crystal & symmetry & functional & remark & result \\
\hline
tetragonal In$_{2}$GaAlSb$_{4}$ & #111 & GGA-PBE & doubtful: the k-mesh, or the interpolation on it, may be too coarse & Voigt–Reuss–Hill shear modulus 18.98 GPa; VRH Young's modulus 49.40 GPa; elastic constant C$_{11}$ 58.90 GPa; elastic constant C$_{12}$ 34.93 GPa; Poisson's ratio (Voigt–Reuss–Hill average) 0.302; theoretical Vickers hardness (H$_{v}$, empirical model) 2.865 GPa \\
Ge3Si7 & R3m & Tersoff (force field) & - & Voigt–Reuss–Hill shear modulus 53.84 GPa; VRH Young's modulus 134.8 GPa; elastic constant C$_{11}$ 172.6 GPa; elastic constant C$_{12}$ 55.42 GPa; elastic constant C$_{13}$ 44.80 GPa; elastic constant C$_{33}$ 180.7 GPa \\